DFT results

Si at the (11-24)[1-100] symmetric tilt grain boundary in hcp Ru, one solute atom per 0.65 nm² by RPBE (remark: the same calculation in r2SCAN missed its lab check) => lowest segregation energy, referenced to a substitutional site in bulk Ru (negative values favour segregation) -1.13 eV